Calculated properties

At the HSEsol level, zirconium(IV) nitride (R-3m) shows a calculated direct gap Eg,dir of 2.024 eV. In the lab, Zr3N4 (cubic (c-Zr3N4), I-43d) shows a band gap of 1.6 eV. At the M06-2X level, scandium oxychloride (Pmmn) shows a calculated direct gap Eg,dir of 8.895 eV.